Simulation summary

At the r2SCAN and HSE06 level, ZnCuAgF6 (space group P-31c) shows an ion-clamped dielectric constant of 5.99, a lattice contribution to the permittivity ε_latt of 6.23, a refractive index n of 2.45, an optical anisotropy Δn of 0.180, a R (below E_g) of 0.176 and an electronic polarizability volume of 17.3 Å³ per formula unit.

At the r2SCAN+U level, Ru2NiSr6O12 (space group C2/m) (T/K = 300) shows an a-axis lattice thermal conductivity of 3.3 W/m-K, a LTC along the b-axis of 3.7 W/m-K and a LTC along the c-axis of 3.5 W/m-K.

According to r2SCAN+U, orthorhombic perovskite FeSmO3 (T/K = 300) has a cubic anharmonic force as a percentage of the harmonic force at classical thermal displacements of 14, a percentage of the inverse lifetime of heat-carrying phonons due to four-phonon collisions of 5 and a percentage of lattice thermal conductivity from wave-like tunnelling of 7.

According to r2SCAN+rVV10, Sr3In2P4 (space group Pnnm) (remark: without LO-TO splitting) has a top zone-centre optical mode of 324 cm⁻¹.